compound; system; method; result
neutral Li atom interacting with a neutral Ga atom in vacuum; spin-polarized (unrestricted), lowest state found; scalar-relativistic r2SCAN; "expectation value of the total spin-squared operator S² at r = 0.3 Å 2.01; expectation value of the total spin-squared operator S² at r = 0.35 Å 2.01; expectation value of the total spin-squared operator S² at r = 0.4 Å 2.01; expectation value of the total spin-squared operator S² at r = 0.45 Å 2.01; expectation value of the total spin-squared operator S² at r = 0.5 Å 2.01; expectation value of the total spin-squared operator S² at r = 0.6 Å 2.01"
neutral B atom interacting with a neutral O atom in vacuum; spin-polarized (unrestricted), lowest state found; scalar-relativistic r2SCAN; "expectation value of the total spin-squared operator S² at r = 0.6 Å 0.75; expectation value of the total spin-squared operator S² at r = 0.7 Å 0.75; expectation value of the total spin-squared operator S² at r = 0.8 Å 0.76; expectation value of the total spin-squared operator S² at r = 0.9 Å 0.76; expectation value of the total spin-squared operator S² at r = 1 Å 0.76"
neutral Ne atom interacting with a neutral Cs atom in vacuum; spin-polarized (unrestricted), lowest state found; scalar-relativistic r2SCAN; "expectation value of the total spin-squared operator S² at r = 0.6 Å 0.99; expectation value of the total spin-squared operator S² at r = 0.7 Å 0.75; expectation value of the total spin-squared operator S² at r = 0.8 Å 0.75; expectation value of the total spin-squared operator S² at r = 0.9 Å 0.75; expectation value of the total spin-squared operator S² at r = 1 Å 0.75; expectation value of the total spin-squared operator S² at r = 1.1 Å 0.75"
neutral Ti atom interacting with a neutral Se atom in vacuum; spin-polarized (unrestricted), lowest state found; scalar-relativistic r2SCAN; expectation value of the total spin-squared operator S² at r = 2 Å 2.04
neutral As atom interacting with a neutral Tl atom in vacuum; spin-polarized (unrestricted), lowest state found; scalar-relativistic r2SCAN; expectation value of the total spin-squared operator S² at r = 2.4 Å 2.01
neutral He atom interacting with a neutral Pt atom in vacuum; spin-polarized (unrestricted), lowest state found; scalar-relativistic r2SCAN; "expectation value of the total spin-squared operator S² at r = 0.1 Å 0.00; expectation value of the total spin-squared operator S² at r = 0.125 Å 0.00; expectation value of the total spin-squared operator S² at r = 0.15 Å 0.00; expectation value of the total spin-squared operator S² at r = 0.2 Å 0.00; expectation value of the total spin-squared operator S² at r = 0.25 Å 0.00; expectation value of the total spin-squared operator S² at r = 0.3 Å 0.00"
an isolated pair of neutral Na and Cd atoms; lowest electronic state found, spin-unrestricted; scalar-relativistic r2SCAN; "expectation value of the total spin-squared operator S² at r = 0.2 Å 0.76; expectation value of the total spin-squared operator S² at r = 0.25 Å 0.76; expectation value of the total spin-squared operator S² at r = 0.3 Å 0.76; expectation value of the total spin-squared operator S² at r = 0.35 Å 0.76; expectation value of the total spin-squared operator S² at r = 0.4 Å 3.76; expectation value of the total spin-squared operator S² at r = 0.45 Å 3.76"
an isolated pair of neutral Cr and Cs atoms; lowest electronic state found, spin-unrestricted; scalar-relativistic r2SCAN; "expectation value of the total spin-squared operator S² at r = 2.2 Å 8.90; expectation value of the total spin-squared operator S² at r = 2.4 Å 8.91; expectation value of the total spin-squared operator S² at r = 2.6 Å 8.89; expectation value of the total spin-squared operator S² at r = 2.8 Å 8.89; expectation value of the total spin-squared operator S² at r = 3 Å 8.90"
an isolated pair of neutral Sb and Ta atoms; lowest electronic state found, spin-unrestricted; scalar-relativistic r2SCAN; "expectation value of the total spin-squared operator S² at r = 0.4 Å 6.01; expectation value of the total spin-squared operator S² at r = 0.45 Å 2.00; expectation value of the total spin-squared operator S² at r = 0.5 Å 0.79; expectation value of the total spin-squared operator S² at r = 0.6 Å 0.00; expectation value of the total spin-squared operator S² at r = 0.7 Å 0.00; expectation value of the total spin-squared operator S² at r = 0.8 Å 0.00"
neutral Cr atom interacting with a neutral Ag atom in vacuum; spin-polarized (unrestricted), lowest state found; scalar-relativistic r2SCAN; "expectation value of the total spin-squared operator S² at r = 2 Å 8.84; expectation value of the total spin-squared operator S² at r = 2.2 Å 8.87; expectation value of the total spin-squared operator S² at r = 2.4 Å 8.91"
an isolated pair of neutral S and Cu atoms; lowest electronic state found, spin-unrestricted; scalar-relativistic r2SCAN; "expectation value of the total spin-squared operator S² at r = 0.2 Å 0.75; expectation value of the total spin-squared operator S² at r = 0.25 Å 0.75; expectation value of the total spin-squared operator S² at r = 0.3 Å 3.76; expectation value of the total spin-squared operator S² at r = 0.35 Å 0.76; expectation value of the total spin-squared operator S² at r = 0.4 Å 0.76; expectation value of the total spin-squared operator S² at r = 0.45 Å 0.76"
neutral Mg atom interacting with a neutral Kr atom in vacuum; spin-polarized (unrestricted), lowest state found; scalar-relativistic r2SCAN; "expectation value of the total spin-squared operator S² at r = 0.2 Å 2.00; expectation value of the total spin-squared operator S² at r = 0.25 Å 2.00; expectation value of the total spin-squared operator S² at r = 0.3 Å 1.00; expectation value of the total spin-squared operator S² at r = 0.35 Å 1.00; expectation value of the total spin-squared operator S² at r = 0.4 Å 1.00; expectation value of the total spin-squared operator S² at r = 0.45 Å 1.00"
neutral Se atom interacting with a neutral La atom in vacuum; spin-polarized (unrestricted), lowest state found; scalar-relativistic r2SCAN; expectation value of the total spin-squared operator S² at r = 2.2 Å 0.75
neutral Ar atom interacting with a neutral Tl atom in vacuum; spin-polarized (unrestricted), lowest state found; scalar-relativistic r2SCAN; "expectation value of the total spin-squared operator S² at r = 2.2 Å 0.75; expectation value of the total spin-squared operator S² at r = 2.4 Å 0.75; expectation value of the total spin-squared operator S² at r = 2.6 Å 0.75; expectation value of the total spin-squared operator S² at r = 2.8 Å 0.75; expectation value of the total spin-squared operator S² at r = 3 Å 0.75; expectation value of the total spin-squared operator S² at r = 3.25 Å 0.75"
an isolated pair of neutral O and Zn atoms; lowest electronic state found, spin-unrestricted; scalar-relativistic r2SCAN; "expectation value of the total spin-squared operator S² at r = 0.125 Å 0.00; expectation value of the total spin-squared operator S² at r = 0.15 Å 0.00; expectation value of the total spin-squared operator S² at r = 0.2 Å 0.00; expectation value of the total spin-squared operator S² at r = 0.25 Å 0.00; expectation value of the total spin-squared operator S² at r = 0.3 Å 0.00; expectation value of the total spin-squared operator S² at r = 0.35 Å 0.00"
system of two uncharged Sr atoms in free space; spin-polarized (unrestricted), lowest state found; scalar-relativistic r2SCAN; "expectation value of the total spin-squared operator S² at r = 1.3 Å 1.00; expectation value of the total spin-squared operator S² at r = 1.4 Å 1.00; expectation value of the total spin-squared operator S² at r = 1.5 Å 2.10; expectation value of the total spin-squared operator S² at r = 1.6 Å 2.01; expectation value of the total spin-squared operator S² at r = 1.8 Å 2.02; expectation value of the total spin-squared operator S² at r = 2 Å 2.02"
neutral C atom interacting with a neutral Sb atom in vacuum; spin-polarized (unrestricted), lowest state found; scalar-relativistic r2SCAN; "expectation value of the total spin-squared operator S² at r = 0.5 Å 0.75; expectation value of the total spin-squared operator S² at r = 0.6 Å 0.75; expectation value of the total spin-squared operator S² at r = 0.7 Å 0.75; expectation value of the total spin-squared operator S² at r = 0.8 Å 0.75; expectation value of the total spin-squared operator S² at r = 0.9 Å 0.75; expectation value of the total spin-squared operator S² at r = 1 Å 0.76"
an isolated pair of neutral Nb and Hg atoms; lowest electronic state found, spin-unrestricted; scalar-relativistic r2SCAN; "expectation value of the total spin-squared operator S² at r = 2.4 Å 8.76; expectation value of the total spin-squared operator S² at r = 2.6 Å 8.76; expectation value of the total spin-squared operator S² at r = 2.8 Å 8.76"
neutral Sc atom interacting with a neutral Mn atom in vacuum; spin-polarized (unrestricted), lowest state found; scalar-relativistic r2SCAN; "expectation value of the total spin-squared operator S² at r = 1.8 Å 2.66; expectation value of the total spin-squared operator S² at r = 2 Å 3.25"
neutral K atom interacting with a neutral Ba atom in vacuum; spin-polarized (unrestricted), lowest state found; scalar-relativistic r2SCAN; "expectation value of the total spin-squared operator S² at r = 0.6 Å 0.75; expectation value of the total spin-squared operator S² at r = 0.7 Å 0.75; expectation value of the total spin-squared operator S² at r = 0.8 Å 0.76; expectation value of the total spin-squared operator S² at r = 0.9 Å 0.76; expectation value of the total spin-squared operator S² at r = 1 Å 3.76; expectation value of the total spin-squared operator S² at r = 1.1 Å 8.76"
neutral Al atom interacting with a neutral Ti atom in vacuum; spin-polarized (unrestricted), lowest state found; scalar-relativistic r2SCAN; "expectation value of the total spin-squared operator S² at r = 1 Å 8.86; expectation value of the total spin-squared operator S² at r = 1.1 Å 1.02; expectation value of the total spin-squared operator S² at r = 1.2 Å 0.82; expectation value of the total spin-squared operator S² at r = 1.3 Å 0.80; expectation value of the total spin-squared operator S² at r = 1.4 Å 0.80; expectation value of the total spin-squared operator S² at r = 1.5 Å 0.77"
neutral Nb atom interacting with a neutral I atom in vacuum; spin-polarized (unrestricted), lowest state found; scalar-relativistic r2SCAN; "expectation value of the total spin-squared operator S² at r = 0.8 Å 0.00; expectation value of the total spin-squared operator S² at r = 0.9 Å 0.00; expectation value of the total spin-squared operator S² at r = 1 Å 2.01; expectation value of the total spin-squared operator S² at r = 1.1 Å 2.01; expectation value of the total spin-squared operator S² at r = 1.2 Å 0.00; expectation value of the total spin-squared operator S² at r = 1.3 Å 0.00"
neutral Fe atom interacting with a neutral Kr atom in vacuum; spin-polarized (unrestricted), lowest state found; scalar-relativistic r2SCAN; "expectation value of the total spin-squared operator S² at r = 0.6 Å 0.00; expectation value of the total spin-squared operator S² at r = 0.7 Å 0.00; expectation value of the total spin-squared operator S² at r = 0.8 Å 0.00; expectation value of the total spin-squared operator S² at r = 0.9 Å 0.00; expectation value of the total spin-squared operator S² at r = 1 Å 2.01; expectation value of the total spin-squared operator S² at r = 1.1 Å 2.01"
neutral S atom interacting with a neutral Cr atom in vacuum; spin-polarized (unrestricted), lowest state found; scalar-relativistic r2SCAN; "expectation value of the total spin-squared operator S² at r = 0.2 Å 2.02; expectation value of the total spin-squared operator S² at r = 0.25 Å 0.00; expectation value of the total spin-squared operator S² at r = 0.3 Å 0.00; expectation value of the total spin-squared operator S² at r = 0.35 Å 0.00; expectation value of the total spin-squared operator S² at r = 0.4 Å 2.00; expectation value of the total spin-squared operator S² at r = 0.45 Å 2.01"
neutral Pd atom interacting with a neutral Ba atom in vacuum; spin-polarized (unrestricted), lowest state found; scalar-relativistic r2SCAN; "expectation value of the total spin-squared operator S² at r = 0.35 Å 0.00; expectation value of the total spin-squared operator S² at r = 0.4 Å 0.00; expectation value of the total spin-squared operator S² at r = 0.45 Å 0.00; expectation value of the total spin-squared operator S² at r = 0.5 Å 2.00; expectation value of the total spin-squared operator S² at r = 0.6 Å 3.01; expectation value of the total spin-squared operator S² at r = 0.7 Å 2.01"
neutral Kr atom interacting with a neutral Tc atom in vacuum; spin-polarized (unrestricted), lowest state found; scalar-relativistic r2SCAN; "expectation value of the total spin-squared operator S² at r = 1.3 Å 3.76; expectation value of the total spin-squared operator S² at r = 1.4 Å 3.76; expectation value of the total spin-squared operator S² at r = 1.5 Å 3.77; expectation value of the total spin-squared operator S² at r = 1.6 Å 3.77; expectation value of the total spin-squared operator S² at r = 1.8 Å 3.77; expectation value of the total spin-squared operator S² at r = 2 Å 3.77"
neutral F atom interacting with a neutral Nb atom in vacuum; spin-polarized (unrestricted), lowest state found; scalar-relativistic r2SCAN; "expectation value of the total spin-squared operator S² at r = 1.1 Å 1.01; expectation value of the total spin-squared operator S² at r = 1.2 Å 1.01; expectation value of the total spin-squared operator S² at r = 1.3 Å 2.06; expectation value of the total spin-squared operator S² at r = 1.4 Å 2.10; expectation value of the total spin-squared operator S² at r = 1.5 Å 6.00; expectation value of the total spin-squared operator S² at r = 1.6 Å 6.01"
an isolated pair of neutral Ir and Hg atoms; lowest electronic state found, spin-unrestricted; scalar-relativistic r2SCAN; "expectation value of the total spin-squared operator S² at r = 1.6 Å 0.78; expectation value of the total spin-squared operator S² at r = 1.8 Å 0.80; expectation value of the total spin-squared operator S² at r = 2 Å 0.90; expectation value of the total spin-squared operator S² at r = 2.2 Å 3.77; expectation value of the total spin-squared operator S² at r = 2.4 Å 3.77; expectation value of the total spin-squared operator S² at r = 2.6 Å 3.77"
neutral H atom interacting with a neutral Al atom in vacuum; spin-polarized (unrestricted), lowest state found; scalar-relativistic r2SCAN; "expectation value of the total spin-squared operator S² at r = 0.6 Å 0.00; expectation value of the total spin-squared operator S² at r = 0.7 Å 0.00; expectation value of the total spin-squared operator S² at r = 0.8 Å 0.00; expectation value of the total spin-squared operator S² at r = 0.9 Å 0.00; expectation value of the total spin-squared operator S² at r = 1 Å 0.00; expectation value of the total spin-squared operator S² at r = 1.1 Å 0.00"
an isolated pair of neutral Si and Ag atoms; lowest electronic state found, spin-unrestricted; scalar-relativistic r2SCAN; "expectation value of the total spin-squared operator S² at r = 0.2 Å 0.75; expectation value of the total spin-squared operator S² at r = 0.25 Å 0.75; expectation value of the total spin-squared operator S² at r = 0.3 Å 0.75; expectation value of the total spin-squared operator S² at r = 0.35 Å 0.76; expectation value of the total spin-squared operator S² at r = 0.4 Å 0.76; expectation value of the total spin-squared operator S² at r = 0.45 Å 0.76"
neutral Se atom interacting with a neutral I atom in vacuum; spin-polarized (unrestricted), lowest state found; scalar-relativistic r2SCAN; "expectation value of the total spin-squared operator S² at r = 2.2 Å 0.76; expectation value of the total spin-squared operator S² at r = 2.4 Å 0.76"
an isolated pair of neutral Mo and Ba atoms; lowest electronic state found, spin-unrestricted; scalar-relativistic r2SCAN; "expectation value of the total spin-squared operator S² at r = 1.4 Å 2.00; expectation value of the total spin-squared operator S² at r = 1.5 Å 1.01; expectation value of the total spin-squared operator S² at r = 1.6 Å 1.00; expectation value of the total spin-squared operator S² at r = 1.8 Å 1.01; expectation value of the total spin-squared operator S² at r = 2 Å 1.01; expectation value of the total spin-squared operator S² at r = 2.2 Å 6.03"